Compound  Case  Functional  Remark  Computed lowest unoccupied minus highest occupied band energy in the doped supercell over the k-point set [eV]
Hf-doped cubic SrTiO3 (Pm-3m) with 3.7% of the Ti sites substituted (6.2×10²⁰ cm⁻³)  periodically repeated neutral dopants, lattice constants fixed at the undoped r2SCAN values, no SOC  r²SCAN  not checked against measurements; forms that distort the whole host were lower  2.313
Ti-substituted GaN (P63mc, Ga-site dopant fraction 6.25%, dopant concentration 2.7×10²¹ cm⁻³)  neutral dopant superlattice, lattice fixed at the undoped r2SCAN value, C_s site, without SOC  HSE06 on r2SCAN geometries  not checked against measurements; another form is close in energy, and other methods may prefer it; other states lie between the host-like edges  0.567